First-principles data

According to r²SCAN, CoAlB₃O₇(OH) (space group Fmm2) has a volume of 7.1 Å^3/atom.

According to r²SCAN, Zn₂MoSiN₄ (space group P1) has a volume of 11.2 Å^3/atom.

At the r²SCAN level, Ru₇C (space group P3̄m1) shows a volume of 12.5 Å^3/atom.

At the r²SCAN level, Cu₄Nb₃WO₁₂ (space group R3̄) shows a volume of 10.9 Å^3/atom.

At the r²SCAN level, BaCu₃SbO₅ (space group P2/m) shows a volume of 14.9 Å^3/atom.

At the r2SCAN+rVV10 level, LaCr3As3 (space group P21/m) shows a volume of 20.1 Å^3/atom.

At the r²SCAN level, MnFe₂Pd (space group P4/mmm) shows a volume of 13.3 Å^3/atom.

According to r²SCAN, Sc₂HfNbSi₂ (space group P4̄m2) has a volume of 19.4 Å^3/atom.

At the r2SCAN+rVV10 level, Mg₃Rh₂Sb₄ (space group P3̄m1) shows a volume of 22.0 Å^3/atom.

According to r²SCAN, MnCoAl (space group P4mm) has a volume of 12.2 Å^3/atom.

According to r²SCAN, V₃O₄ (space group I4₁/amd) has a volume of 10.7 Å^3/atom.

At the r²SCAN level, TaMoMn₄ (space group P6₃mc) (treated as non-magnetic) shows a volume of 12.5 Å^3/atom.

At the r²SCAN level, Mg₂Ta₈VBe₃₆C₂₈ (space group P4/mmm) shows a volume of 8.0 Å^3/atom.

According to r2SCAN+rVV10, ScSbF₆ (space group P2₁) has a volume of 15.1 Å^3/atom.

At the r2SCAN+rVV10 level, Ge₃Se₄ (space group C2/m) shows a volume of 26.9 Å^3/atom.

According to r2SCAN+rVV10, Zn₄Be₃Se₇ (space group R3) has a volume of 20.0 Å^3/atom.

At the r²SCAN level, TiBN₂ (space group Pmc2₁) shows a volume of 8.7 Å^3/atom.

According to r²SCAN, LiThHfN₃ (space group Pnma) (treated as non-magnetic) has a volume of 12.2 Å^3/atom.

At the r2SCAN+rVV10 level, scandium thiophosphate (space group P1̄) shows a volume of 22.0 Å^3/atom.

According to r2SCAN+rVV10, Zn₂OS (space group P4₁2₁2) has a volume of 15.7 Å^3/atom.

According to r²SCAN, Ni₂VSi (space group P6₃/mmc) has a volume of 11.8 Å^3/atom.

At the r²SCAN level, CaY5Co6C6 (space group P-4m2) shows a volume of 15.4 Å^3/atom.

According to r2SCAN+rVV10, SmAlSF4 (space group Amm2) has a volume of 13.9 Å^3/atom.

According to r²SCAN, Si₃BN₅ (space group P6̄) has a volume of 9.6 Å^3/atom.

At the r²SCAN level, BaMnO₂ (space group Imma) shows a volume of 16.4 Å^3/atom.

According to r²SCAN, ZrCo₅Rh₄ (space group P4/m) has a volume of 13.3 Å^3/atom.

At the r2SCAN+rVV10 level, IrSbTe4 (space group P1) shows a volume of 28.2 Å^3/atom.

At the r2SCAN+U level, InTiO₃ (space group P3̄) shows a volume of 13.9 Å^3/atom.

According to r2SCAN+rVV10, LaThC (space group P4/nmm) has a volume of 25.4 Å^3/atom.

At the r²SCAN level, Zr₃WOs₃Si₂ (space group P6̄2m) shows a volume of 16.7 Å^3/atom.

According to r2SCAN+rVV10, BiSe2 (space group C2/m) has a volume of 27.8 Å^3/atom.

According to r2SCAN+rVV10, Hg3Bi2P4 (space group P4/mmm) has a volume of 23.8 Å^3/atom.